Calculated properties

- YIn$_2$Al$_2$N$_5$ [Cm]: DFT-PBE cell volume per atom 14.0 Å³/atom